First-principles data

When Nb3V3CoRh intermetallic (No. 146) is calculated with LDA, the density of states within about 0.4 eV of the Fermi level is 1.103 states/eV per atom. We ran HSE06 on a neutral Ag-on-Ga antisite defect in AgCu2GaS4 (silver copper gallium sulfide) (No. 31) (calculated in a cell of 32 atoms) and found that its density of states within about 0.4 eV of the Fermi level is 0.514 states/eV per atom. We ran SevenNet-0 (machine-learned potential) on SnHg3Se4 (tin mercury selenide) (No. 31) (remark: without LO-TO splitting) and found that its highest zone-center phonon is 143 cm⁻¹. We ran GAM on V8In (C2/m) and found that its volume is 14.5 Å³ per atom.